| crystal | symmetry | system | method | remark | E_f [eV] |
|---|---|---|---|---|---|
| Ti2TaC2N | #164 | neutral vacant C site (VC), vs. pure elements, 24 atoms/cell | DFT-PBEsol | - | 0.92 |
| CaIn6Ga | #123 | neutral interstitial B atom (B_i), vs. pure elements, 32 atoms/cell | DFT-HSE06 | doubtful: it includes the strain energy of another functional's geometry | 1.87 |